DFT results

BFeNb (P-62m); DFT (r2SCAN); μ₀M (noncollinearity allowed): 0.00 T; stabilisation of the most favourable collinear or non-collinear magnetic structure with respect to FM: 148 meV per magnetic atom
ZnFeF4 (Cmmm); r2SCAN+U; crystallographic density Dx: 4.60 g/cm^3; decomposition energy ΔEd (compound minus competing phases): 7 meV atom⁻¹
double perovskite Ba2InO6Sb; strained cells' levels (r2SCAN, without spin-orbit coupling); deformation potential E_def of the valence band: 2.3 eV
Bi3Sc4Se (P-6m2); r2SCAN+rVV10; net magnetization: 0.00 Bohr magnetons per atom